Computed values

K2NiF4-type Ca2SiO4 (space group I4/mmm), +2% biaxial strain in the (110) plane
functional: PBEsol
lowest zone-center optical phonon frequency (negative if imaginary): 167.1 cm⁻¹
average high-frequency dielectric constant: 3.792
directionally averaged long-wavelength refractive index: 1.947
observed: unstrained Ca2SiO4 (larnite): refractive index = 1.715 (at 589 nm, single tabulated value)

Fe2SnPb (space group P-6m2)
functional: MACE-MPA-0 (machine-learned potential)
ΔHf: 0.19 eV/atom

TaNbW5Mo (space group R3m, rhombohedral), +1.6% biaxial strain in the (0001) plane
functional: PBEsol
volume per atom: 16.4 Å^3/atom

YAg4In (space group F-43m, cubic)
functional: LDA
remark: doubtful
density of states within about 0.2 eV of the Fermi energy: 0.076 states/eV per atom